Computed values

| Compound | Symmetry | Case | Theory | Remark | Result |
|---|---|---|---|---|---|
| Hf2TiS5Se | - | neutral sulfur vacancy (site 3 of 5) in a sheet, 27-atom supercell | HSE06 | - | electron affinity 5.00 eV |
| Na2PbMnBr6 | R3 | S substituting for Br (site 1 of 2), 1 in 18 | HSE06 | - | unit-cell parameter a 7.362 Å; c lattice constant 19.72 Å; average bond length at the dopant site (4 nearest neighbors) 2.741 Å; volumetric strain based on volume per atom -1.229 % |
| Fe4Pt3Pd2 | C2/m | - | HSE06 | - | density of electronic states g(E) within roughly 0.2 eV on either side of the Fermi level 0.337 states/eV per atom; degree of spin polarisation around EF -38.56 %; maximum site-projected spin moment 3.553 Bohr magnetons |
| Hf3Zr2C4N | R-3m | phosphorus on the nitrogen site, 1/4 substitution | r²SCAN+rVV10 | - | density of electronic states g(E) within roughly 0.4 eV on either side of the Fermi level 0.160 states/eV per atom |
| Ga3AlSb4 | P-4m2 | - | PBEsol+U | - | calculated max. energy gap near EF 0.234 eV; calculated HOMO-LUMO gap 0.234 eV |
| Mg2AgO6I | R3 | neutral magnesium self-interstitial, 40-atom simulation cell, with respect to the elemental phases | MS2 | doubtful: it includes the strain energy of another functional's geometry | formation enthalpy -2.67 eV |
| BaFeO6I | P312 | neutral oxygen vacancy, 27-atom simulation cell, with respect to the elemental phases | r²SCAN+rVV10 | not the ground state | formation enthalpy 2.11 eV |
| tetragonal strontium titanate | I4/mcm | fluorine on the oxygen site (6-fold site), 4.17% F doping | PBEsol | doubtful | total spin magnetic moment of the cell 0.414 Bohr magnetons; maximum site-projected spin moment 0.048 Bohr magnetons |
| Bi2SSe2 | Pnma | - | r²SCAN+D3(BJ)+SOC | - | calculated bandgap energy 0.90 eV |
| Y3Ag2Al(110) surface | P4/mmm | 10.1 Å thick film | SOGGA | - | density of electronic states g(E) within roughly 0.2 eV on either side of the Fermi level 0.945 states/eV per atom |
| CoPdNi4 | P3m1 | (11-20) surface, 6.3 Å film | HSEsol | doubtful: the run may have ended in a false, metastable or unconverged electronic or spin state | density of electronic states g(E) within roughly 0.2 eV on either side of the Fermi level 0.195 states/eV per atom; degree of spin polarisation around EF -10.65 %; maximum site-projected spin moment 2.251 Bohr magnetons |
| RbCuO | I4/mmm | zinc on the copper site, 1/12 substitution | SevenNet-0 (machine-learned potential) | - | energy of substitution -0.17 eV |
| CrRu2(10-10) surface | P6_3/mmc | 3.6 Å thick film | LDA | doubtful: it includes the strain energy of another functional's geometry | surface energy γ 3.55 J/m2 |
| Ca3MgC6 | Pm | - | r²SCAN | - | average electron effective mass 0.81 m_e |
| Cd2SPo | I-42d | - | r²SCAN-L | - | volume per atom 31.5 Å³ per atom |
| Sn2SiSe4 | Cm | - | TASK | - | average electron effective mass 0.54 m_e |
| In3Ga3As2Sb4 | Pmm2 | aluminum on the gallium site (site 1 of 3), 1/6 substitution | HSE06 | - | calculated max. energy gap near EF 0.385 eV; calculated HOMO-LUMO gap 0.385 eV |
| Ba2O(100) surface | P4/nmm | 12.6 Å thick film | PBEsol | - | work function φ 2.03 eV |
| Mg2SnSiP4(100) surface | I-4 | 5.8 Å thick film | N12-SX | - | calculated bandgap energy 1.61 eV |
| V2WMoS8 | P-6m2 | neutral lithium interstitial, 36-atom simulation cell, with respect to the elemental phases | r²SCAN+D3(BJ)-ATM | - | formation enthalpy -2.01 eV |
| Ti2TaMn | P4/mmm | molybdenum on the titanium site, 1/16 substitution | HSE06 | - | energy of substitution 0.35 eV |
| Sb4STe5 | C2/m | - | LDA | doubtful: it includes the strain energy of another functional's geometry | ΔHf -0.14 eV per atom |
| Cu3Ag4AuAl | Cm | - | EAM (force field) | - | G_Hill 36.53 GPa; VRH-averaged elastic modulus E 99.98 GPa; frequency of the highest optical mode at Γ in the computed cell 249.1 cm⁻¹; enthalpy of mixing ΔH_mix from the Cm end members Ag4Au4Al and Cu4Ag4Al -21.48 meV atom⁻¹; ν_VRH 0.368; vL (polycrystal) 4.170 km/s |
| SrPbZr2Se6 | Pmn2_1 | - | PBEsol | doubtful: the cell and its end members may not have kept one structure | enthalpy of mixing ΔH_mix from the Pnma end members SrZrSe3 and PbZrSe3 15.73 meV atom⁻¹ |